Task: estimate the HSE06 hybrid DFT result for CuMoSe4 (space group P1) (ordered P1 structure with 67% unlike-atom pairs) (remark: doubtful: it includes the strain energy of another functional's geometry).
Answer: formation energy -0.11 eV/atom

Q: What does DFT (PBEsol) give for FrKScAgCl6 (space group F-43m)?
A: The formation energy is -1.79 eV/atom.

Q: What does DFT (PBEsol) give for PbGe3S4 (space group Pmmm)?
A: The formation energy is -0.29 eV/atom.

Q: What does optB86b-vdW give for MgNi2Ga (space group P4_2/mmc) (remark: doubtful: it includes the strain energy of another functional's geometry)?
A: The formation energy is -0.33 eV/atom.